NaCu2O4 in P2/c by r2SCAN => ρ_calc 4.27 g/cm³, formation energy ΔE_cp relative to the most competing phases 137 meV per atom, cohesive energy of the solid 3.64 eV atom⁻¹
Ir₆O in #164 by r2SCAN => ρ_calc 20.01 g/cm³, formation energy ΔE_cp relative to the most competing phases 371 meV per atom, cohesive energy of the solid 6.34 eV atom⁻¹, DOS at E_F 0.78 per eV per atom
CsRuPtGe₂ in #119 by revTPSS => ρ_calc 7.75 g/cm³, DOS at E_F 0.64 per eV per atom
Th₈N in #225, no spin by r2SCAN => ρ_calc 11.73 g/cm³, cohesive energy of the solid 6.11 eV atom⁻¹, DOS at E_F 0.956 per eV per atom
fluorite-type lutetium dihydride by r2SCAN => ρ_calc 9.45 g/cm³, cohesive energy of the solid 3.76 eV atom⁻¹, DOS at E_F 0.182 per eV per atom [experiment: density 9.22 g/cm³ (fluorite)]
ordered Cd₀.₅Zn₀.₅S in #31 by r2SCAN+rVV10 => ρ_calc 4.57 g/cm³, formation energy ΔE_cp relative to the most competing phases 19 meV per atom, cohesive energy of the solid 3.14 eV atom⁻¹
Zr₂SnN in #194 by r2SCAN => ρ_calc 7.56 g/cm³, formation energy ΔE_cp relative to the most competing phases 54 meV per atom, cohesive energy of the solid 6.08 eV atom⁻¹, DOS at E_F 0.42 per eV per atom
NaAlSe₂ in #122 by r2SCAN => ρ_calc 3.31 g/cm³, cohesive energy of the solid 3.67 eV atom⁻¹
Sn5O6 in P21/c by r2SCAN+rVV10 => ρ_calc 6.05 g/cm³, formation energy ΔE_cp relative to the most competing phases 38 meV per atom, cohesive energy of the solid 4.69 eV atom⁻¹
MgMnGa₂N₄ in #31 by r2SCAN => ρ_calc 4.91 g/cm³, formation energy ΔE_cp relative to the most competing phases 198 meV per atom, cohesive energy of the solid 4.27 eV atom⁻¹, DOS at E_F 0.12 per eV per atom
In₃AsSe₃ in #6 by r2SCAN+rVV10 => ρ_calc 5.34 g/cm³, formation energy ΔE_cp relative to the most competing phases 18 meV per atom, cohesive energy of the solid 3.30 eV atom⁻¹
AgMgAsS₃ in #198 by r2SCAN => ρ_calc 3.77 g/cm³, formation energy ΔE_cp relative to the most competing phases 59 meV per atom, cohesive energy of the solid 3.34 eV atom⁻¹
Cs₁₃LiMgGe₁₆ in #14 by r2SCAN => ρ_calc 3.82 g/cm³, formation energy ΔE_cp relative to the most competing phases 2 meV per atom, cohesive energy of the solid 2.72 eV atom⁻¹
SnPBr in #88 by r2SCAN+rVV10 => ρ_calc 4.29 g/cm³, formation energy ΔE_cp relative to the most competing phases 68 meV per atom, cohesive energy of the solid 3.21 eV atom⁻¹
Cu₅O₅N in #2 by r2SCAN+U+rVV10 => ρ_calc 5.78 g/cm³, formation energy ΔE_cp relative to the most competing phases 52 meV per atom
Fe₆AlSi in #225 by r2SCAN => ρ_calc 6.84 g/cm³, formation energy ΔE_cp relative to the most competing phases 15 meV per atom, cohesive energy of the solid 4.72 eV atom⁻¹, DOS at E_F 0.41 per eV per atom
Tc₂AlGe₃ in #38 by r2SCAN => ρ_calc 8.47 g/cm³, formation energy ΔE_cp relative to the most competing phases 110 meV per atom, cohesive energy of the solid 4.84 eV atom⁻¹, DOS at E_F 0.36 per eV per atom
ordered Mg₀.₂₅Cd₀.₂₅Zn₀.₅S in #25 by r2SCAN => ρ_calc 3.79 g/cm³, formation energy ΔE_cp relative to the most competing phases 25 meV per atom, cohesive energy of the solid 3.28 eV atom⁻¹
beta-tungsten diphosphide by r2SCAN => ρ_calc 9.21 g/cm³, cohesive energy of the solid 5.32 eV atom⁻¹, DOS at E_F 0.176 per eV per atom [experiment: density 9.17 g/cm³ (MoP2 type)]
ZrTaS in #129 by r2SCAN+rVV10 => ρ_calc 9.27 g/cm³, formation energy ΔE_cp relative to the most competing phases 123 meV per atom, cohesive energy of the solid 6.95 eV atom⁻¹, DOS at E_F 0.42 per eV per atom
ordered InSe₀.₇₅S₀.₂₅ in #186 by r2SCAN+rVV10 => ρ_calc 5.27 g/cm³, formation energy ΔE_cp relative to the most competing phases 8 meV per atom, cohesive energy of the solid 3.38 eV atom⁻¹
CoW31N48 in Cm by r2SCAN => ρ_calc 12.30 g/cm³, formation energy ΔE_cp relative to the most competing phases 30 meV per atom, cohesive energy of the solid 6.53 eV atom⁻¹, DOS at E_F 0.07 per eV per atom
Sn₂O₃ (tin sesquioxide) in #148 by optB86b-vdW => ρ_calc 5.53 g/cm³, formation energy ΔE_cp relative to the most competing phases 49 meV per atom
Cs2MgZn2Te4 in Ibam by r2SCAN => ρ_calc 4.72 g/cm³, formation energy ΔE_cp relative to the most competing phases 5 meV per atom, cohesive energy of the solid 2.67 eV atom⁻¹